Calculated properties

Task: estimate the PBE result for Al2GaMn2Ge [P4mm] (under biaxial strain of +0.8% in the (001) plane).
Answer: strain normal to the (001) plane -0.432 %

Q: What does PBE give for alpha-WSi2 (under biaxial strain of -2.4% in the (001) plane)?
A: The strain normal to the (001) plane is 0.944 %.

Task: estimate the PBE result for Ga2FeTe4 [P-42m] (under biaxial strain of -1% in the (001) plane).
Answer: strain normal to the (001) plane 0.980 %

Task: estimate the PBE result for Pt3Ti3Ge2Si [I-4m2] (under biaxial strain of +4.5% in the (001) plane).
Answer: strain normal to the (001) plane -4.910 %

Task: estimate the PBE result for Cu2Zn [I4/mmm] (under biaxial strain of +2% in the (001) plane).
Answer: strain normal to the (001) plane -3.744 %

Task: estimate the r2SCAN result for PbSi4Ge5 [I-4m2] (-1% biaxial strain in the (001) plane).
Answer: strain normal to the (001) plane 0.713 %

Q: What does r2SCAN give for Ti5Se4 [I4/m] (+0.75% biaxial strain in the (001) plane)?
A: The strain normal to the (001) plane is -0.439 %.

Task: estimate the PBE result for CaWO4 [I41/a] (-2% biaxial strain in the (001) plane).
Answer: strain normal to the (001) plane 1.617 %

Q: What does r2SCAN give for NbFePb2O6 [P4/mmm] (under biaxial strain of -0.8% in the (001) plane)?
A: The strain normal to the (001) plane is 0.760 %.

Task: estimate the PBE+D3(BJ) result for CdTeMoO6 [P-421m] (under biaxial strain of -1.2% in the (001) plane).
Answer: strain normal to the (001) plane 0.916 %

Task: estimate the PBEsol result for Hf2Ag [I4/mmm] (+1.5% biaxial strain in the (001) plane).
Answer: strain normal to the (001) plane -1.951 %

Q: What does PBEsol give for AlSc3N4 [I4/mmm] (under biaxial strain of -0.5% in the (001) plane)?
A: The strain normal to the (001) plane is 0.295 %.

Task: estimate the PBE result for Sc3In2N5 [I4/mmm] (+0.5% biaxial strain in the (001) plane).
Answer: strain normal to the (001) plane -0.404 %

Task: estimate the PBE result for AlScN2 [P4/mmm] (under biaxial strain of -1% in the (001) plane).
Answer: strain normal to the (001) plane 0.724 %

Task: estimate the PBE result for tetragonal GeO2 (under biaxial strain of -2% in the (001) plane).
Answer: strain normal to the (001) plane 1.325 %

Task: estimate the PBEsol result for Ga2MgGeN4 [I-4] (under biaxial strain of +0.75% in the (001) plane).
Answer: strain normal to the (001) plane -0.827 %

Q: What does PBEsol give for TiAl3-type Ga3Ta (under biaxial strain of -1% in the (001) plane)?
A: The strain normal to the (001) plane is 0.496 %.

Q: What does PBE give for NiCo7Fe8 [P4/mmm] (under biaxial strain of -1% in the (001) plane)?
A: The strain normal to the (001) plane is 1.469 %.

Task: estimate the PBE result for Mn3AgN [P-4m2] (-0.5% biaxial strain in the (001) plane).
Answer: strain normal to the (001) plane 0.336 %

Q: What does PBE give for Ruddlesden–Popper FeSr2O3F (under biaxial strain of +1% in the (001) plane)?
A: The strain normal to the (001) plane is -0.735 %.

Q: What does r2SCAN give for BaTiGe [P4/nmm] (+0.8% biaxial strain in the (001) plane)?
A: The strain normal to the (001) plane is -0.439 %.

Q: What does r2SCAN give for W2TeO9 [P4/mmm] (under biaxial strain of +1% in the (001) plane)?
A: The strain normal to the (001) plane is -0.113 %.

Task: estimate the PBE result for ZrCuInBi [P4/nmm] (-1% biaxial strain in the (001) plane) (remark: doubtful).
Answer: strain normal to the (001) plane 1.174 %

Task: estimate the LDA result for Ni4Fe2GeSi [P4/mmm] (under biaxial strain of +2% in the (001) plane).
Answer: strain normal to the (001) plane -2.871 %

Q: What does PBEsol give for AlCu3Pd3Fe [P-4m2] (under biaxial strain of +2.4% in the (001) plane)?
A: The strain normal to the (001) plane is -3.058 %.

Task: estimate the r2SCAN result for Ti5CN4 [I4/m] (under biaxial strain of +0.8% in the (001) plane).
Answer: strain normal to the (001) plane -0.416 %

Task: estimate the PBE result for Ba3ZrSn2O9 [P4/mmm] (+1.2% biaxial strain in the (001) plane).
Answer: strain normal to the (001) plane -0.673 %

Q: What does PBE give for Pb2NbZrO6 [P4/mmm] (+1% biaxial strain in the (001) plane)?
A: The strain normal to the (001) plane is -0.702 %.

Q: What does PBE give for SnZrBa2O6 [P4/mmm] (under biaxial strain of +1.2% in the (001) plane)?
A: The strain normal to the (001) plane is -0.666 %.

Task: estimate the PBE result for Ca2SrF6 [I4/mmm] (under biaxial strain of +1% in the (001) plane).
Answer: strain normal to the (001) plane -0.545 %

Q: What does PBE give for Zr2LaNaO6 [I-42m] (under biaxial strain of -1% in the (001) plane)?
A: The strain normal to the (001) plane is 0.636 %.

Task: estimate the PBE result for Sn2AuAgNi4 [P4/mmm] (under biaxial strain of -1.5% in the (001) plane).
Answer: strain normal to the (001) plane 2.872 %